First-principles data

formula, space group, case, theory, remark, surface energy [J m⁻²]
AuLaS₂ (010) surface, "C2/m, no. 12", 9.2 Å film, r²SCAN, -, 0.52
Ta₃Li₂N₅ (100) surface, "C2/m, no. 12", 9.7 Å film, PBEsol, -, 1.82
Ni₃ZrGe₂ (101̄0) surface, "P6₃/mmc, no. 194", 6.8 Å film, MACE-MPA-0 (machine-learned potential), -, 1.66
NiCaSi₃ (100) surface, "I4mm, no. 107", 4.0 Å film, PET-OMat-S (machine-learned potential), -, 0.98
Ba2AuCu, Amm2, "(010) surface, 9.1 Å film", PET-OMAD-S (machine-learned potential), -, 0.50
RuPt, R-3m, "(10-11) surface, 7.0 Å film", PBEsol, -, 2.55
Ni₃Ir (110) surface, "P4/mmm, no. 123", 11.0 Å film, HISS, doubtful: it includes the strain energy of another functional's geometry, 0.80
SnCsF₃ (010) surface, "Pnma, no. 62", 9.0 Å film, LDA, doubtful: it includes the strain energy of another functional's geometry, 0.25